1. Al2O3, Al recoil, corundum structure, PKA coordinated by 6 O, 190-atom supercell, T = 0 K, recoil direction about 3° from [0001] and 46° from the direction to a bonded neighbor, impact parameter 0.1 Å with the Al atom 2.6 Å ahead, single trajectory at a PKA energy of 27.1 eV: HSE06 on r2SCAN geometries (remark: not checked against measurements) stored energy of the relaxed damage 2.22 eV
2. N4Si3, N recoil, one simulation in a 182-atom β-Si3N4 cell at 0 K, 46.9 eV transferred to an atom outside the threefold axes with 3 bonds to Si, driving it towards one partner approx. 3° off their bond line, 3° from the direction of a bonded neighbour, polar angle 90° from c, Si atom at forward distance 1.7 Å and lateral offset 0.1 Å: PBEsol on r2SCAN geometries (remark: not checked against measurements) stored energy of the relaxed damage 9.32 eV